We ran HSE06 on an Ar_{i} center in wurtzite cadmium sulphide (each chemical potential set to the energy per atom of the pure element) (remark: a lower state may be missing; not checked against measurements) and found that its formation energy (EF = Eg/2) is 2.61 eV, its favored charge state for the Fermi level at the gap center is 0.00 e and its defect formation energy at the valence band maximum (q = 0) is 2.61 eV.
We ran HSE06 on Ce on Al's site in InAlP2 (P-4m2) (with the pure elements as reservoirs) (remark: a hybrid suits this metal reservoir poorly; not checked against measurements) and found that its formation energy (EF = Eg/2) is -0.76 eV, its favored charge state for the Fermi level at the gap center is 0.00 e and its defect formation energy at the valence band maximum (q = 0) is -0.76 eV.
When a Pb_{Si} center in zircon (ZrSiO4) (each chemical potential set to the energy per atom of the pure element) is calculated with rev-vdW-DF2 with HSE06 band edges (remark: not converged with the cell's size; not checked against measurements), the formation energy (EF = Eg/2) is 9.29 eV and the favored charge state for the Fermi level at the gap center is 0.00 e.
We ran rev-vdW-DF2 with HSE06 band edges on a Hf_{Al} center in cubic ordered Ga0.75Al0.25P (P-43m, #215) (ordered alloy, chemical potentials referenced to the elemental phases) (remark: not checked against measurements) and found that its formation energy (EF = Eg/2) is 1.29 eV and its favored charge state for the Fermi level at the gap center is 1 e.
When an Ir_{Zn} center in tetragonal Zn2SnO4 (zinc orthostannate) (P4_122, #91) (substitutional 4a site bonded to 6 O, mean bond length at the site 2.13 Å, atoms exchanged with the pure elemental phases) is calculated with r2SCAN with HSE06 band edges (remark: not checked against measurements), the formation energy (EF = Eg/2) is 1.81 eV and the favored charge state for the Fermi level at the gap center is 1 e.
When a Li_{Al} center in magnesium aluminum oxide spinel (Fd-3m, #227) (each chemical potential set to the energy per atom of the pure element) is calculated with HSE06 (remark: not checked against measurements), the formation energy (EF = Eg/2) is 4.43 eV, the favored charge state for the Fermi level at the gap center is -2 e, the defect formation energy at the valence band maximum (q = +1) is 7.54 eV, the defect formation energy at the valence band maximum (q = 0) is 8.32 eV, the defect formation energy at the valence band maximum (q = -1) is 9.81 eV and the defect formation energy at the valence band maximum (q = -2) is 11.62 eV.
We ran rev-vdW-DF2 with HSE06 band edges on a Ta_{i} center in cubic ordered In0.25Al0.75P (P-43m, #215) (ordered alloy, chemical potentials referenced to the elemental phases) (remark: a lower state may be missing; not checked against measurements) and found that its formation energy (EF = Eg/2) is 3.76 eV and its favored charge state for the Fermi level at the gap center is 1 e.